Computed values

tetragonal Cr5Mo3 in P4/mmm, tetragonal / DFT-r2SCAN / near-Fermi-level density of states (DOS, window half-width ≈ 0.2 eV) 0.618 states/eV per atom